DFT results

At the LDA (VWN) level, a (010) film of MoCr (about 11 Å thick ({110} on the underlying cubic axes)) shows a density of states N(E) averaged over approximately EF ± 0.2 eV of 0.968 states/eV per atom.
At the LDA level, Hf2CrSi2 (P4/mbm, no. 127) shows a density of states N(E) averaged over approximately EF ± 0.2 eV of 0.505 states/eV per atom.
According to r2SCAN, V3Mo(110) (Cmcm, no. 63) (14.6 Å film) has a density of states N(E) averaged over approximately EF ± 0.2 eV of 1.246 states/eV per atom.
At the MS-PBEl level, Co4Ni(100) (C2/m, no. 12) (3.5 Å film) shows a density of states N(E) averaged over approximately EF ± 0.2 eV of 0.809 states/eV per atom, a spin polarization near the Fermi level of -64.03 % and a maximum spin magnetic moment on a single atom of 1.983 μB.
According to WC, Mg4Pt2Ga3 (C2/m, no. 12) has a density of states N(E) averaged over approximately EF ± 0.2 eV of 0.258 states/eV per atom.
According to HSE06, a (11-20) film of PtFeO2 (about 8 Å thick (on the ordered crystal's own axes), with Ni for the outermost Fe) (remark: doubtful: the cells may be in different spin or electronic states, so their differences needn't come from the stated change) has a density of states N(E) averaged over approximately EF ± 0.2 eV of 0.101 states/eV per atom and a spin polarization near the Fermi level of 48.05 %.
According to r2SCAN+D4, La2AlSi(100) (P21/m, no. 11) (17.5 Å film) has a density of states N(E) averaged over approximately EF ± 0.2 eV of 1.016 states/eV per atom.
At the BEEF-vdW level, Pd4BiAs3 (Imm2, no. 44) shows a density of states N(E) averaged over approximately EF ± 0.2 eV of 0.437 states/eV per atom.
According to PBEsol, Y4ScAg5(110) (P4/mmm, no. 123) (5.0 Å film) has a density of states N(E) averaged over approximately EF ± 0.2 eV of 1.155 states/eV per atom.
At the PBEsol level, a (001) film of MoNi2 (about 8 Å thick ({0001} on the underlying hexagonal axes), with Cu for the outermost Ni) shows a density of states N(E) averaged over approximately EF ± 0.2 eV of 0.567 states/eV per atom.
According to r2SCAN+D3(BJ)-ATM, Ti3Ru4Al(100) (I4/mmm, no. 139) (8.6 Å film) has a density of states N(E) averaged over approximately EF ± 0.2 eV of 0.601 states/eV per atom.
At the LDA level, a (10-11) film of Co2PdNi2 (about 9 Å thick (on the ordered crystal's own axes)) shows a density of states N(E) averaged over approximately EF ± 0.2 eV of 1.399 states/eV per atom, a spin polarization near the Fermi level of -67.20 % and a maximum spin magnetic moment on a single atom of 1.829 μB.
At the vdW-DF3-opt2 level, the (010) surface of ScHfAu4 (C2/m) (8.8 Å film) shows a density of states N(E) averaged over approximately EF ± 0.2 eV of 0.601 states/eV per atom.
According to r2SCAN, UCuC2(100) (P4/nmm, no. 129) (5.2 Å film) has a density of states N(E) averaged over approximately EF ± 0.2 eV of 0.626 states/eV per atom, a spin polarization near the Fermi level of 17.82 % and a maximum spin magnetic moment on a single atom of 2.346 μB.
At the PBEsol level, Mg5Pt6Al(001) (Immm, no. 71) (18.7 Å film) shows a density of states N(E) averaged over approximately EF ± 0.2 eV of 0.325 states/eV per atom.
At the PBEsol level, the (100) surface of ZrCuSi2 (P4/nmm) (3.7 Å film) shows a density of states N(E) averaged over approximately EF ± 0.2 eV of 0.671 states/eV per atom.